Simulation summary

formula  space group  case  functional  remark  result
TaCu  P4/mmm  -  PBEsol  -  average DOS within approximately ±0.2 eV of the Fermi level 0.826 states/eV per atom; arithmetic mean of the Voigt and Reuss shear moduli 67.10 GPa; Young's modulus E in the Hill approximation 181.8 GPa; C11 279.6 GPa; C12 184.8 GPa; C13 164.7 GPa
TaReS2Se2  P-6m2  -  r²SCAN  -  average DOS within approximately ±0.2 eV of the Fermi level 0.698 states/eV per atom
V2CoAu  P4/mmm  -  PBEsol  -  average DOS within approximately ±0.2 eV of the Fermi level 1.413 states/eV per atom; Fermi velocity averaged over the Fermi surface 2.382 10⁵ m/s
Bi2RuScO6  P4/mmm  -  r²SCAN  -  average DOS within approximately ±0.2 eV of the Fermi level 0.269 states/eV per atom; spin polarisation in the vicinity of the Fermi level -67.68 %; largest atomic spin magnetic moment 1.078 μ_B
ordered Ga0.5Al0.5P0.5Sb0.5  R3m  on the lattice of GaAlAsSb  PBE  -  average DOS within approximately ±0.2 eV of the Fermi level 0.049 states/eV per atom
Pt3Ni2Ge2Si3  Cmmm  at 16 GPa  PBE  -  average DOS within approximately ±0.2 eV of the Fermi level 0.427 states/eV per atom
MnFe  P4/mmm  -3% biaxial strain in the (100) plane  LDA  doubtful  average DOS within approximately ±0.2 eV of the Fermi level 1.388 states/eV per atom; Fermi velocity averaged over the Fermi surface 3.465 10⁵ m/s; strain-induced change in total energy 43.54 meV atom⁻¹; half-trace of the in-plane stress tensor (compression negative) -24.51 GPa
Zr3CN2  P-3m1  +2% biaxial strain in the (0001) plane  LAK  -  average DOS within approximately ±0.2 eV of the Fermi level 0.286 states/eV per atom
PTaSi2  R3m  at 8 GPa  PBE  -  average DOS within approximately ±0.2 eV of the Fermi level 0.322 states/eV per atom; Fermi velocity averaged over the Fermi surface 7.098 10⁵ m/s
dhcp Al  P63/mmc  +3% biaxial strain in the (0001) plane  PBE  -  average DOS within approximately ±0.2 eV of the Fermi level 0.427 states/eV per atom; Fermi velocity averaged over the Fermi surface 12.69 10⁵ m/s; strain-induced change in total energy 12.56 meV atom⁻¹; half-trace of the in-plane stress tensor (compression negative) 2.892 GPa
CuO  P42/mmc  +1.5% biaxial strain in the (001) plane  LDA  -  average DOS within approximately ±0.2 eV of the Fermi level 0.546 states/eV per atom; Fermi velocity averaged over the Fermi surface 3.049 10⁵ m/s; strain-induced change in total energy 2.701 meV atom⁻¹; half-trace of the in-plane stress tensor (compression negative) 3.129 GPa
simple cubic Sn  -  -  r2SCAN+D3(BJ)  -  average DOS within approximately ±0.2 eV of the Fermi level 0.526 states/eV per atom; Fermi velocity averaged over the Fermi surface 13.61 10⁵ m/s